Computed values

Within harmonic transition-state theory on optB88-vdW//rev-vdW-DF2, the reaction SiH3Cl* → SiH2Cl* + H* on Ru/Si-terminated CsCl-type RuSi(110) (remark: the same calculation in rev-vdW-DF2 missed its lab check on barriers; it probably has a faster way to split) is found to have a log10(k1/s⁻¹), forward step, T = 200 °C of 10.4, a log10(k1/s⁻¹), forward step, T = 300 °C of 10.9, a log10(k1/s⁻¹), forward step, T = 400 °C of 11.3, a log10 of the reverse rate constant in s⁻¹ at 300 °C, per site at unit coverages of 10.0 and a log10 of the reactive sticking coefficient at 300 °C of 0.0.